Simulation summary

DFT-r2SCAN predicts that Cd substituting for Nb (5-fold site) in gamma-Nb4N3 (space group I4/mmm) (1 in 20) has a substitution energy E_sub of 3.14 eV. DFT-HSE06 gives Pd substituting for Pt in Mo5RuPtAl (space group Pmm2) (1 in 4) a substitution energy E_sub of 0.85 eV. DFT-PBEsol gives the point defect Te(Ag) in monoclinic disilver carbonate (1 in 12) a substitution energy E_sub of 0.04 eV. DFT-HSE06 gives the (100) triclinic BaSiTe3 surface (space group #2) (5.6 Å film) an ionization potential (IP) of 5.41 eV. PET-MAD-S 1.6 (machine-learned potential) predicts that the point defect Br(S) in tetragonal Hg2STe (space group #122) (1 in 8) has a substitution energy E_sub of -0.60 eV. B1WC gives monoclinic Cu2HfSe3 (space group #11) an onset of the high-absorption region (α ≥ 10/μm) of 2.407 eV, a reflectivity R(λ = 589 nm) of 31.65 %, a 589 nm refractive index of 3.541, a 589 nm extinction coefficient of 0.320, a 193 nm refractive index of 2.133 and a 193 nm extinction coefficient of 1.449. DFT-PBEsol predicts that NaLaTi2O6 (space group Pmn21) has a computed widest DOS gap near the Fermi level E_F of 2.189 eV and a computed energy of the lowest unoccupied state relative to the highest occupied state of 2.189 eV. PET-MAD-S 1.6 (machine-learned potential) predicts that hexagonal Ba2Pt3Zn6 (space group #189) (remark: without LO-TO splitting) has a highest Γ-point phonon frequency of 206 cm^-1. DFT-PBEsol gives the (11-20) trigonal InMnGaF6 surface (space group #149) (10.9 Å film) an electron affinity (EA) of 3.17 eV. r²SCAN+SOC gives the (10-10) hexagonal MgYAl surface (space group #189) (12.6 Å film) a surface energy of 1.42 J m-2. DFT-HSE06 gives a (001) film of ErTiGe (about 8 Å thick, with Y for the outermost Er) a workfunction of 2.80 eV. DFT-HSE06 predicts that tetragonal MgSc2Ge2 (space group #127) (remark: doubtful: it includes the strain energy of another functional's geometry) has a ΔH_f of -0.78 eV per atom. DFT-PBEsol gives the (11-20) rhombohedral CoCu5Al surface (space group #160) (3.8 Å film) (remark: doubtful) a density of states N(E) averaged over approximately E_F ± 0.2 eV of 0.651 states/eV per atom. OFR2 gives the (001) face of monoclinic La2Se3 (dilanthanum triselenide) (space group #11) (8.4 Å film) an ionization potential (IP) of 4.01 eV. DFT-HSE06 predicts that the point defect V(Al)[0] (next to 6 Al, 2 Ga and 4 Zn) in triclinic Zn2Ga2Al3 (space group #2) (28-atom cell, from the pure elements) (remark: doubtful: it includes the strain energy of another functional's geometry) has a defect formation energy of 0.21 eV. DFT-PBEsol predicts that monoclinic Zr3Au2Zn4 (space group #12) (remark: without LO-TO splitting) has a highest Γ-point phonon frequency of 215 cm^-1. DFT-r2SCAN predicts that the (100) tetragonal NiAu2In surface (space group #139) (6.1 Å film) has a density of states N(E) averaged over approximately E_F ± 0.2 eV of 0.584 states/eV per atom. PBEsol+D3(BJ) gives rhombohedral Cu5Ge (space group #155) a density of states N(E) averaged over approximately E_F ± 0.4 eV of 0.261 states/eV per atom. DFT-r2SCAN predicts that the (001) monoclinic CaMgAuAl surface (space group #12) (7.6 Å film) has a workfunction of 3.26 eV. DFT-PBEsol predicts that Mg4Zn3O7 (space group Imm2) has a ΔH_f of -2.17 eV per atom. DFT-PBEsol predicts that cubic InNiSb (space group #216) (remark: doubtful) has a density of states N(E) averaged over approximately E_F ± 0.4 eV of 0.349 states/eV per atom. DFT-HSE06 predicts that a slab model of the (11-20) surface of IrRhNi2Al4 (about 8 Å thick ({110} on the underlying cubic axes)) has a density of states N(E) averaged over approximately E_F ± 0.2 eV of 0.262 states/eV per atom. DFT-r2SCAN predicts that the (100) surface of BaCuSi (space group P4/nmm) (10.4 Å film) has a workfunction of 2.71 eV. DFT-PBEsol predicts that tetragonal Ti2Ge (space group #139) has a volume of 15.7 Å3/atom. MACE-MPA-0 (machine-learned potential) predicts that tetragonal CrMn2Co (space group #123) has a Voigt–Reuss–Hill shear modulus of 91.59 GPa, an aggregate Young's modulus Y (VRH) of 227.7 GPa, a single-crystal elastic constant C11 of 237.9 GPa, a single-crystal elastic constant C12 of 108.2 GPa, a single-crystal elastic constant C13 of 103.7 GPa and a single-crystal elastic constant C33 of 222.0 GPa. r²SCAN+rVV10+SOC predicts that the point defect Cd(Sn) (site 2 of 3) in tetragonal Ba2Rh3IrSn4 (space group #115) (1 in 16) (remark: doubtful: it includes the strain energy of another functional's geometry) has a substitution energy E_sub of 0.73 eV. mBEEF predicts that the point defect V(Ta)[0] in cubic ZnTa2N4 (space group #227) (28-atom cell, from the pure elements) (remark: doubtful: it includes the strain energy of another functional's geometry) has a defect formation energy of 10.83 eV. Stillinger-Weber (force field) predicts that orthorhombic Cd4S2SeTe (space group #38) has a volume of 27.7 Å3/atom. AM05 gives Cd substituting for Al in In3AlAsSb3 (space group Pmm2) (1 in 4) a computed energy of the lowest unoccupied state relative to the highest occupied state of 0.000 eV. TASK gives vanadium at the Cd position in wurtzite cadmium(II) selenide (1 in 18) a M_tot per cell of 3 μB and a max. atomic spin moment m_s of 2.593 μB. TM predicts that the point defect V(Hf)[0] in tetragonal HfTaSe (space group #129) (24-atom cell, from the pure elements) (remark: doubtful: it includes the strain energy of another functional's geometry) has a defect formation energy of 2.94 eV. PET-OMat-S (machine-learned potential) gives the (100) monoclinic Zr2CoGa surface (space group #11) (10.2 Å film) a surface energy of 1.18 J m-2.